Calculated properties

1. the gas-phase dissociation CHBr2 → CHBr + Br: ωB97M-V//ωB97X-D3(BJ) (remark: not checked against measurements; a ground state's spin is unsure) bond cleavage energy at 0 K 2.91 eV
2. gas-phase dissociation GaMe2(O2CH) → GaMe(O2CH) + CH3: r²SCAN-D4//ωB97X-D3(BJ) (remark: not checked against measurements) bond cleavage energy at 0 K 3.08 eV